Simulation summary

Hg4S2Se3Zn (#22) | HSE06 | computed band gap 0.28 eV